First-principles data

Y3Ni8Ag in No. 8, neutral Ni vacancy (VNi) (site 3 of 4), pure-element reservoirs, 36-atom supercell by HSE (remark: doubtful: it includes the strain energy of another functional's geometry) → formation enthalpy 1.57 eV
Tl2MnSnCl6 in R-3 by r²SCAN (remark: not the ground state) → net spin moment 0.50 Bohr magnetons per atom
rock-salt calcia, As incorporated on the O sublattice (AsO), 1-in-16 replacement by r²SCAN → net μ_spin per cell 1 μB, maximum local spin moment 0.467 μB
SnSiGe2 in No. 44 by HSEsol → calculated E_g 0.21 eV
Pb4SnTe5 in No. 71 by r²SCAN → unit-cell edge length a 4.598 Å, lattice constant b 6.502 Å, c-axis lattice parameter 23.00 Å
SrS2O6 (strontium dithionate) in No. 146, 2D form, 2-layer slab by HSE06+D3 → average nearest-neighbor distance 1.562 Å, height difference Δz between the highest and lowest atoms 8.586 Å, average spacing between adjacent layers 5.743 Å
NiS2 (nickel disulphide) in No. 58, (1 0 0) surface plane, film thickness 9.0 Å by SOGGA (remark: doubtful: it includes the strain energy of another functional's geometry) → surface formation energy 0.77 J/m²
W2N3 (ditungsten trinitride) in No. 8, Mo incorporated on the W sublattice (MoW) (site 1 of 3), 1-in-12 replacement by PET-OMat-S (machine-learned potential) → ΔE_sub -0.14 eV
KNa2CrO4(1 0 0) surface in No. 121, film thickness 11.5 Å by HISS → IP 6.52 eV
Pt4Sn in No. 15, neutral Sn vacancy (VSn), 30-atom supercell by r²SCAN → DOS within ~0.4 eV of E_F 0.613 states/eV per atom
BaCuZn2(11-20) surface in No. 166, film thickness 8.5 Å by HSE → DOS within ~0.2 eV of E_F 0.544 states/eV per atom
Ta2NbP in No. 63 by GGA-PBEsol → elastic Debye temperature θ_D 368.4 K
IrPTe(0 0 1) surface in No. 14, film thickness 9.1 Å by N12-SX (remark: doubtful: it includes the strain energy of another functional's geometry) → surface formation energy 1.20 J/m²
MoSn5(1 0 0) surface in No. 140, film thickness 7.1 Å by r²SCAN → E_vac − E_F 4.35 eV
Sr2PtNiO6 in No. 148, neutral antisite Pt on the Ni sublattice (PtNi), 40-atom supercell by HSE → calculated maximum gap around the Fermi energy 0.453 eV, calculated highest occupied to lowest unoccupied eigenvalue gap 0.453 eV
NbIr in No. 51, Ga incorporated on the Ir sublattice (GaIr) (site 1 of 2), 1-in-12 replacement by r²SCAN-L (remark: doubtful: the average over energy may be far from the value at the Fermi level itself, and can even change the other way) → DOS within ~0.4 eV of E_F 0.813 states/eV per atom
YRhGe in No. 62, neutral interstitial H (H_{i}), pure-element reservoirs, 24-atom supercell by r²SCAN+D3(BJ) → formation enthalpy -0.19 eV
VSiSb in P4/nmm, (100) surface, 5.3 Å film by r²SCAN (remark: doubtful) → DOS within ~0.2 eV of E_F 0.352 states/eV per atom
ScRhCu4 in No. 216, neutral antisite Sc on the Rh sublattice (ScRh), 24-atom supercell by HSE → DOS within ~0.4 eV of E_F 0.472 states/eV per atom
TiRu5Si4(1 1 0) surface in No. 123, film thickness 4.2 Å by r²SCAN+SOC (remark: doubtful: it includes the strain energy of another functional's geometry) → surface formation energy 2.06 J/m²
CsMnInCl6(11-20) surface in No. 149, film thickness 13.1 Å by vdW-DF2 → calculated E_g 1.61 eV
La6RhCo2(11-20) surface in No. 162, film thickness 7.0 Å by HSE → DOS within ~0.2 eV of E_F 0.924 states/eV per atom
RhNi3Si2 in Pmc21, (010) surface, 13.8 Å film by SevenNet-l3i5 (machine-learned potential) → surface formation energy 1.84 J/m²
2H-carborundum, Br incorporated on the C sublattice (BrC), 1-in-36 replacement by DFT-LDA (remark: doubtful: it includes the strain energy of another functional's geometry) → ΔE_sub 7.17 eV
BaPdInSn2(1 0 0) surface in No. 107, film thickness 7.3 Å by r²SCAN (remark: doubtful) → DOS within ~0.2 eV of E_F 0.496 states/eV per atom
Ba4Zr3O10 in I4/mmm, Cs substituting for Ba (9-fold site), 1 in 8 by HISS → calculated maximum gap around the Fermi energy 3.965 eV, calculated highest occupied to lowest unoccupied eigenvalue gap 0.000 eV, net μ_spin per cell 1 μB, maximum local spin moment 0.485 μB
AcTlSe2 in R-3m by HSE → electron effective mass 0.23 m0
TaNbC2 in R3m, S substituting for C (site 5 of 8), 12.5% S by vdW-DF3-opt2 → DOS within ~0.4 eV of E_F 0.354 states/eV per atom
PbZn3SSe3 in Pmm2 by HSE → calculated E_g 1.39 eV
TiCoSn(1 0 0) surface in No. 62, film thickness 12.4 Å by HSE → E_vac − E_F 4.17 eV
Nb5Ga2Sb in No. 140, neutral interstitial C (C_{i}), pure-element reservoirs, 32-atom supercell by PET-OMat-S (machine-learned potential) → formation enthalpy 0.61 eV
Mg3Rh2NiIn3 in P-62m, (10-10) surface, 19.6 Å film by r²SCAN → surface formation energy 1.33 J/m²